DFT results

When Al6S2OSe6 (Imm2, No. 44) is calculated with evGW@r2SCAN, the calculated band gap is 4.85 eV.
We ran DFT (r2SCAN) on Hg2Zn2S3Se (R3m) (on the lattice of Cd2Zn2S3Se) and found that its calculated band gap is 0.60 eV.